Within RPBE//r2SCAN+rVV10, the etch step (*N)2(*NH)Si(CF3) + HF(g) → (*N)2SiF(CF3) + *NH2 (HF breaking the Si-N back bond (to *NH)) on β-Si3N4(0001) with surface group densities of 6.0 nm⁻² for NH2 and 6.0 nm⁻² for NH (1.50 nm² cell) (remark: not checked against measurements) is found to have an adsorption energy of the pre-reaction complex (negative if exothermic) of -0.44 eV.
Within hybrid DFT (HSE06), a regular Al-O bond near the interface of Al2SiO5 on GaN(0001) (1.4 Å into the amorphous Al2SiO5 from interface 1, the Ga face, (0001), of GaN against Al2SiO5, total charge 0, reaction: among the atoms of Al-O + HF, a step that breaks O-H, O-Al, O-Al, Al-F, Al-O and Al-F and forms O-H, Al-O, Al-F and Al-O) (remark: one path at one site in one model; an end point may not be fully relaxed; the path dips below its end; not checked against measurements) is found to have an energy difference between final and initial states, E_f − E_i of 0.42 eV.
Within hybrid DFT (HSE06), a complex of Ga-site Fe and N-site O in wurtzite GaN [P6_3mc] (charge +1, spin 5/2, about Cs symmetry, nucleus: O with 3 Ga at 2.02 to 2.04 Å and 1 Fe at 2.03 Å, part of the defect, 2.03 Å from the atom with the most spin) is found to have an atomic p spin population ρ_p (PAW sphere) of 0.075 electrons.
An In atom (bonded to 6 O; 3.44 Å from the defect) at an O vacancy holding one H (charge +1; as H on metal; the missing O was bonded to 3 In; nearest metals In at 2.1 Å, In at 2.2 Å, In at 2.3 Å, In at 3.1 Å and In at 3.2 Å) in amorphous-phase In2O3 was studied in DFT (r2SCAN) (remark: such values missed their lab check, which had only other elements; a learned potential made the glass), where its nuclear quadrupole interaction constant C_Q(¹¹⁵In) equals -204 MHz and its electric field gradient asymmetry parameter equals 0.27.
Within HSE06 ΔSCF on r2SCAN+rVV10 geometries, a B atom (in B2H6; bonded to 3 H, and to O of the surface) of reacted B2H6 (rearranged) on hydroxylated wurtzite ZnO(0001) (5.6 bridging OH/nm²) (coverage 0.92 per nm²) (remark: its lab check passed, but had no case like this; the slab has an unscreened polarization field; the slab's own field lowers the top's lines by roughly 0.2 eV against the substrate's; other products may be lower) is found to have a B 1s binding energy (referenced to the vacuum level of the adsorbate-free surface, calibrated to one measured line) of 193.50 eV.
Within DD-RSH-CAM, Zr-site Re in monoclinic ZrO2 (remark: spin-orbit coupling matters here, and is left out; less sure for a partly filled d or f shell) is found to have a (-/3-) thermodynamic transition level above the valence band edge of 5.70 eV and a (-/3-) thermodynamic transition level below the conduction band edge of 0.63 eV.
Within hybrid DFT (HSE06), Al-site Ru in cubic Ga3AlP4 [P-43m] (an ordered alloy) is found to have a d_NN(Ru–P) at q = +1 of 2.27 Å, an off-center displacement of Ru (charge state +1) of 0.01 Å, a d_NN(Ru–P) at q = 0 of 2.28 Å, an off-center displacement of Ru (charge state 0) of 0.12 Å, a d_NN(Ru–P) at q = -2 of 2.31 Å and an off-center displacement of Ru (charge state -2) of 0.01 Å.
Within hybrid DFT (HSE06), a complex of Mg-site Li and an O vacancy defect in cubic MgO [Fm-3m] (charge 0, spin 1/2, about C4v symmetry, nucleus: O with 5 Mg at 2.06 to 2.10 Å and 1 Li at 2.15 Å, 4.78 Å from the atom with the most spin, mean of 4 alike) is found to have a ¹⁷O A-tensor eigenvalue of smallest magnitude of -8.46 MHz, a ¹⁷O HFC principal value A_ii (second largest in magnitude) of -8.47 MHz, a principal component of A(¹⁷O) with the largest absolute value of -14.8 MHz and a core-polarization contribution to the ¹⁷O isotropic hyperfine coupling constant of 1.46 MHz.
Within optB86b-vdW, a bilayer of BiTeBr (Te-Bi-Br from the bottom) in AbC AbC stacking (sites lettered from the bottom, anions in capitals) (remark: not checked against measurements) is found to have a valence band edge E_v relative to the vacuum above the top surface of -6.628 eV and a conduction band edge with respect to the vacuum level above the slab of -5.634 eV.
Within PBEsol on HSE06 geometries, Al on Hf's site next to Sc on Hf's site in HfO2 [Pca21] (charge -1, spin 1/2, about C1 symmetry, nucleus: Sc with 7 O at 2.04 to 2.57 Å, part of the defect, 2.57 Å from the atom with the most spin) (remark: this charge is never the stable one; the electron may be partly the host's own) is found to have a Voronoi spin population of the atom of -0.002 electrons.
Zn-site Ir in zinc-blende ZnS (in the growth that favours it most, with chemical potentials relative to the elements of 0 eV for Ir and -1.12 eV for Zn) was studied in r2SCAN with HSE06 band edges (remark: not checked against measurements), where its defect formation energy at mid-gap equals 2.51 eV.
V_Ga + 2 H near the Al2O3/GaN(0001) interface (3.4 Å into the GaN from interface 1, the Ga face, (0001), of GaN against Al2O3) was studied in DFT (r2SCAN) (remark: one site in one model; a metastable level in HSE06; includes a wider rearrangement of the stack; the same calculation in HSE06 missed its lab check), where its thermodynamic charge transition level ε(+2/+1) referenced to the GaN valence band maximum equals 1.21 eV and its thermodynamic charge transition level ε(+1/0) referenced to the GaN valence band maximum equals 0.02 eV.